DFT results

1. Si(110) covered with hydrogen except at the reacting site, band of the symmetric B-H stretch of BH2 bonded to Si (one mode per cell) at the reacting site after the step BH3(g) → BH2* + H* (at two bonded surface atoms (bare Si and bare Si)), in-plane cell area of 1.3 nm²: r2SCAN+rVV10 (remark: not checked against measurements; this method's intensities are noisy on Si and Ge, and weak ones by twofold or more; the product may have lower forms) out-of-plane IR intensity per cell 35 km/mol
2. amorphous Si3N4 with 4.3 NH2 and 4.3 NH per nm², AlCl3 adsorbed, 1.16 nm² cell: r2SCAN+rVV10 (remark: not checked against measurements; one patch of a glass that a learned potential made; the slab has a lower form) adsorption energy for molecular (undissociated) adsorption, negative if favorable -2.53 eV
3. initially bare Ru(0001), after adsorbing 7.9 S per nm², removal of one surface atom as Ru(g), 0.76 nm² cell: r2SCAN+rVV10 (remark: not checked against measurements; an upper bound) lowest removal energy found among the sites, with any ligands supplied by the surface 7.97 eV
4. o-Hf₀.₅Zr₀.₅O₂(100) on a-SiO₂, Hf atom (bonded to 7 O at 2.09 to 2.21 Å and 1 H at 2.46 Å; bonded to the added H; 4.0 Å into the orthorhombic Hf0.5Zr0.5O2 from the interface) at interstitial H (charge -1; 3.4 Å into the orthorhombic Hf0.5Zr0.5O2 from the interface) in a stack: HSE06 (remark: one small model of the interface; the alloy is an ordered stand-in) q_Hf (IAO, ground state) 1.51 e